crystal, space group, system, method, remark, result
RuCuAl4, P4/nmm, "Mn substituting for Ru, 1 in 4", AM05, doubtful: it includes the strain energy of another functional's geometry, substitution energy E_sub 1.46 eV
InAlSb2, P-4m2, -, DFT-LDA, -, single-crystal elastic constant C44 34.43 GPa; Poisson's ratio (Voigt–Reuss–Hill average) 0.277; isotropic aggregate VP 4.114 km/s; transverse acoustic velocity vT in polycrystalline form 2.283 km/s; Debye characteristic temperature from elastic data 241.3 K